DFT results

According to DD-PBE0 + transition-state theory with r2SCAN prefactors, a-In-Zn-O (In:Zn = 2:1) containing an H_i defect (168-atom supercell, sample 6) (remark: a learned potential made the glass; the activation energy is too high, to judge by measurements; corrected for the glass's own relaxation) has a log10 of the defect diffusion coefficient in cm²/s for charge state +1 at 100 °C of -14.1, a log10 of the defect diffusion coefficient in cm²/s for charge state +1 at 200 °C of -11.7, a log10 of the defect diffusion coefficient in cm²/s for charge state +1 at 300 °C of -10.0 and a log10 of the defect diffusion coefficient in cm²/s for charge state +1 at 400 °C of -8.8. At the HSE06 (relaxed in HSE06) + transition-state theory with r2SCAN prefactors level, H at an interstitial site in low-density amorphous InGaZnO₄, ρ = 5.53 g cm⁻³ (168-atom supercell, sample 2) (remark: a learned potential made the glass; the activation energy is too high, to judge by measurements) shows a log10 of the defect diffusion coefficient in cm²/s for charge state +1 at 100 °C of -18.3 and a log10 of the defect diffusion coefficient in cm²/s for charge state +1 at 200 °C of -14.9. At the HSE06 (relaxed in HSE06) + transition-state theory with r2SCAN prefactors level, an O vacancy in amorphous In-Ga oxide (In:Ga = 2:1) (180-atom sample no. 7) (remark: a learned potential made the glass; not checked against measurements; corrected for the glass's own relaxation) shows a log10 of the defect diffusion coefficient in cm²/s for charge state +2 at 300 °C of -12.3 and a log10 of the defect diffusion coefficient in cm²/s for charge state +2 at 400 °C of -10.6. At the HSE06 (relaxed in HSE06) + transition-state theory with r2SCAN prefactors level, a-In-W-O (In:W = 14:1) containing an H_i defect (156-atom supercell, sample 4) (remark: a learned potential made the glass; the activation energy is too high, to judge by measurements on In-Ga-Zn oxides) shows a log10 of the defect diffusion coefficient in cm²/s for charge state +1 at 100 °C of -16.0, a log10 of the defect diffusion coefficient in cm²/s for charge state +1 at 200 °C of -13.1, a log10 of the defect diffusion coefficient in cm²/s for charge state +1 at 300 °C of -11.3 and a log10 of the defect diffusion coefficient in cm²/s for charge state +1 at 400 °C of -9.9. At the DD-PBE0 + transition-state theory with r2SCAN prefactors level, a-In-Sn-O (In:Sn = 9:1) containing an H_i defect (average of all samples) (remark: a learned potential made the glass; the activation energy is too high, to judge by measurements on In-Ga-Zn oxides) shows a log10 of the defect diffusion coefficient in cm²/s at 100 °C, with the Fermi level at the CBM and trapping at charge -1 of -17.3, a log10 of the defect diffusion coefficient in cm²/s at 200 °C, with the Fermi level at the CBM and trapping at charge -1 of -14.0, a log10 of the defect diffusion coefficient in cm²/s at 300 °C, with the Fermi level at the CBM and trapping at charge -1 of -11.8 and a log10 of the defect diffusion coefficient in cm²/s at 400 °C, with the Fermi level at the CBM and trapping at charge -1 of -10.3. According to HSE06 + transition-state theory with r2SCAN prefactors, a-In-Sn-O (In:Sn = 5:1) containing an H_i defect (155-atom supercell, sample 1) (remark: a learned potential made the glass; the activation energy is too high, to judge by measurements on In-Ga-Zn oxides) has a log10 of the defect diffusion coefficient in cm²/s for charge state +1 at 100 °C of -19.3, a log10 of the defect diffusion coefficient in cm²/s for charge state +1 at 200 °C of -15.7, a log10 of the defect diffusion coefficient in cm²/s for charge state +1 at 300 °C of -13.4 and a log10 of the defect diffusion coefficient in cm²/s for charge state +1 at 400 °C of -11.7. At the DD-PBE0 + transition-state theory with r2SCAN prefactors level, H interstitial defect in amorphous SnO₂ (156-atom supercell, sample 1) (remark: a learned potential made the glass; the activation energy is too high, to judge by measurements on In-Ga-Zn oxides) shows a log10 of the defect diffusion coefficient in cm²/s for charge state +1 at 100 °C of -18.2, a log10 of the defect diffusion coefficient in cm²/s for charge state +1 at 200 °C of -14.7, a log10 of the defect diffusion coefficient in cm²/s for charge state +1 at 300 °C of -12.4 and a log10 of the defect diffusion coefficient in cm²/s for charge state +1 at 400 °C of -10.8. According to HISS + transition-state theory with r2SCAN prefactors, interstitial hydrogen in amorphous indium gallium zinc oxide (In:Ga:Zn = 1:3:6) (154-atom supercell, sample 3) (remark: a learned potential made the glass; the activation energy is too high, to judge by measurements) has a log10 of the defect diffusion coefficient in cm²/s for charge state +1 at 100 °C of -18.8, a log10 of the defect diffusion coefficient in cm²/s for charge state +1 at 200 °C of -15.3 and a log10 of the defect diffusion coefficient in cm²/s for charge state +1 at 300 °C of -12.9. According to HISS + transition-state theory with r2SCAN prefactors, interstitial H in amorphous In-Si-Zn oxide (In:Si:Zn = 3:1:2) (145-atom sample no. 2) (remark: a learned potential made the glass; the activation energy is too high, to judge by measurements on In-Ga-Zn oxides) has a log10 of the defect diffusion coefficient in cm²/s for charge state +1 at 100 °C of -21.1, a log10 of the defect diffusion coefficient in cm²/s for charge state +1 at 200 °C of -16.8, a log10 of the defect diffusion coefficient in cm²/s for charge state +1 at 300 °C of -14.0 and a log10 of the defect diffusion coefficient in cm²/s for charge state +1 at 400 °C of -12.1. According to r2SCAN + transition-state theory, O-site vacancy in amorphous quaternary In–Ga–Zn–O, In:Ga:Zn = 3:1:1 (average of all samples) (remark: a learned potential made the glass; not checked against measurements) has a log10 of the defect diffusion coefficient in cm²/s at 100 °C, with the Fermi level at the CBM and trapping at charge 0 of -19.0 and a log10 of the defect diffusion coefficient in cm²/s at 200 °C, with the Fermi level at the CBM and trapping at charge 0 of -15.4. At the r2SCAN + transition-state theory level, interstitial hydrogen in amorphous indium tin zinc oxide (In:Sn:Zn = 1:1:1) (150-atom supercell, sample 5) (remark: a learned potential made the glass; the activation energy is too high, to judge by measurements on In-Ga-Zn oxides) shows a log10 of the defect diffusion coefficient in cm²/s for charge state +1 at 100 °C of -18.7, a log10 of the defect diffusion coefficient in cm²/s for charge state +1 at 200 °C of -15.0, a log10 of the defect diffusion coefficient in cm²/s for charge state +1 at 300 °C of -12.6 and a log10 of the defect diffusion coefficient in cm²/s for charge state +1 at 400 °C of -11.0. According to HSE06 (relaxed in HSE06) + transition-state theory with r2SCAN prefactors, a-In-Mg-O (In:Mg = 5:1) containing an H_i defect (145-atom supercell, sample 5) (remark: a learned potential made the glass; the activation energy is too high, to judge by measurements on In-Ga-Zn oxides) has a log10 of the defect diffusion coefficient in cm²/s for charge state +1 at 100 °C of -14.7, a log10 of the defect diffusion coefficient in cm²/s for charge state +1 at 200 °C of -12.2, a log10 of the defect diffusion coefficient in cm²/s for charge state +1 at 300 °C of -10.5 and a log10 of the defect diffusion coefficient in cm²/s for charge state +1 at 400 °C of -9.4. At the r2SCAN + transition-state theory level, interstitial H in amorphous In-Zn oxide (In:Zn = 5:1) (174-atom sample no. 3) (remark: a learned potential made the glass; the activation energy is too high, to judge by measurements; corrected for the glass's own relaxation) shows a log10 of the defect diffusion coefficient in cm²/s at 400 °C, with the Fermi level at the CBM and trapping at charge -1 of -9.3. According to r2SCAN + transition-state theory, interstitial H in amorphous Ga-Zn oxide (Ga:Zn = 1:5) (150-atom sample no. 2) (remark: a learned potential made the glass; the activation energy is too high, to judge by measurements) has a log10 of the defect diffusion coefficient in cm²/s at 100 °C, with the Fermi level at the CBM and trapping at charge -1 of -21.3, a log10 of the defect diffusion coefficient in cm²/s at 200 °C, with the Fermi level at the CBM and trapping at charge -1 of -17.0, a log10 of the defect diffusion coefficient in cm²/s at 300 °C, with the Fermi level at the CBM and trapping at charge -1 of -14.1 and a log10 of the defect diffusion coefficient in cm²/s at 400 °C, with the Fermi level at the CBM and trapping at charge -1 of -12.1. According to r2SCAN + transition-state theory, interstitial H in amorphous In-Ga oxide (In:Ga = 1:1) (180-atom sample no. 5) (remark: a learned potential made the glass; the activation energy is too high, to judge by measurements) has a log10 of the defect diffusion coefficient in cm²/s for charge state +1 at 100 °C of -16.0, a log10 of the defect diffusion coefficient in cm²/s for charge state +1 at 200 °C of -13.0, a log10 of the defect diffusion coefficient in cm²/s for charge state +1 at 300 °C of -11.0 and a log10 of the defect diffusion coefficient in cm²/s for charge state +1 at 400 °C of -9.6. According to HSE06 (relaxed in HSE06) + transition-state theory with r2SCAN prefactors, interstitial hydrogen in amorphous indium gallium zinc oxide (In:Ga:Zn = 5:1:6) (162-atom supercell, sample 3) (remark: a learned potential made the glass; the activation energy is too high, to judge by measurements) has a log10 of the defect diffusion coefficient in cm²/s for charge state +1 at 100 °C of -17.9. At the HSE06 + transition-state theory with r2SCAN prefactors level, interstitial hydrogen in amorphous indium tungsten zinc oxide (In:W:Zn = 3:1:2) (155-atom supercell, sample 2) (remark: a learned potential made the glass; the activation energy is too high, to judge by measurements on In-Ga-Zn oxides) shows a log10 of the defect diffusion coefficient in cm²/s for charge state +1 at 100 °C of -15.5, a log10 of the defect diffusion coefficient in cm²/s for charge state +1 at 200 °C of -12.6, a log10 of the defect diffusion coefficient in cm²/s for charge state +1 at 300 °C of -10.8 and a log10 of the defect diffusion coefficient in cm²/s for charge state +1 at 400 °C of -9.5. According to DD-PBE0 + transition-state theory with r2SCAN prefactors, interstitial H in amorphous In-Ga-Sn oxide (In:Ga:Sn = 4:1:1) (mean over samples) (remark: a learned potential made the glass; the activation energy is too high, to judge by measurements on In-Ga-Zn oxides) has a log10 of the defect diffusion coefficient in cm²/s at 100 °C, with the Fermi level at the CBM and trapping at charge -1 of -19.6, a log10 of the defect diffusion coefficient in cm²/s at 200 °C, with the Fermi level at the CBM and trapping at charge -1 of -15.8, a log10 of the defect diffusion coefficient in cm²/s at 300 °C, with the Fermi level at the CBM and trapping at charge -1 of -13.2 and a log10 of the defect diffusion coefficient in cm²/s at 400 °C, with the Fermi level at the CBM and trapping at charge -1 of -11.5. At the HISS + transition-state theory with r2SCAN prefactors level, interstitial hydrogen in amorphous indium gallium zinc oxide (In:Ga:Zn = 10:1:1) (177-atom supercell, sample 6) (remark: a learned potential made the glass; the activation energy is too high, to judge by measurements) shows a log10 of the defect diffusion coefficient in cm²/s for charge state +1 at 100 °C of -18.7, a log10 of the defect diffusion coefficient in cm²/s for charge state +1 at 200 °C of -14.8, a log10 of the defect diffusion coefficient in cm²/s for charge state +1 at 300 °C of -12.3 and a log10 of the defect diffusion coefficient in cm²/s for charge state +1 at 400 °C of -10.6. At the r2SCAN + transition-state theory level, interstitial H in amorphous In-Ge oxide (In:Ge = 5:1) (155-atom sample no. 6) (remark: a learned potential made the glass; the activation energy is too high, to judge by measurements on In-Ga-Zn oxides) shows a log10 of the defect diffusion coefficient in cm²/s for charge state +1 at 100 °C of -16.4, a log10 of the defect diffusion coefficient in cm²/s for charge state +1 at 200 °C of -13.6, a log10 of the defect diffusion coefficient in cm²/s for charge state +1 at 300 °C of -11.8 and a log10 of the defect diffusion coefficient in cm²/s for charge state +1 at 400 °C of -10.5. According to HISS + transition-state theory with r2SCAN prefactors, V_O in amorphous Ga-Zn-O (Ga:Zn = 1:1 at. ratio) (162-atom supercell, sample 4) (remark: a learned potential made the glass; not checked against measurements; corrected for the glass's own relaxation) has a log10 of the defect diffusion coefficient in cm²/s for charge state +2 at 100 °C of -28.9, a log10 of the defect diffusion coefficient in cm²/s for charge state +2 at 200 °C of -22.9, a log10 of the defect diffusion coefficient in cm²/s for charge state +2 at 300 °C of -19.0 and a log10 of the defect diffusion coefficient in cm²/s for charge state +2 at 400 °C of -16.4. According to HISS + transition-state theory with r2SCAN prefactors, interstitial H in amorphous In-Ga-Zn oxide (In:Ga:Zn = 2:1:2) (161-atom sample no. 2) (remark: a learned potential made the glass; the activation energy is too high, to judge by measurements) has a log10 of the defect diffusion coefficient in cm²/s for charge state +1 at 200 °C of -18.2, a log10 of the defect diffusion coefficient in cm²/s for charge state +1 at 300 °C of -15.1 and a log10 of the defect diffusion coefficient in cm²/s for charge state +1 at 400 °C of -12.9.